PBE run on AlBi2SbTe6, two-dimensional crystal (remark: doubtful) finished: ionization potential = 4.82 eV
r²SCAN run on WS2, two-dimensional crystal, isotropic in-plane strain of +1% finished: ionization potential = 5.84 eV